{"formula": "HfZr3C4", "sg": "Pm-3m", "xc": "vdW-DF-cx", "remark": "doubtful: it includes the strain energy of another functional's geometry", "formation energy [eV per atom]": -1.05}
{"formula": "rhombohedral BaCa3Si8", "sg": "R32", "xc": "r2SCAN+rVV10+SOC", "formation energy [eV per atom]": -0.40}
{"formula": "monoclinic Zr2NiSi", "sg": "P2_1/m", "xc": "r2SCAN", "formation energy [eV per atom]": -0.74}
{"formula": "tetragonal BeCdGe2P4", "sg": "I-4", "xc": "MS0", "formation energy [eV per atom]": -0.20}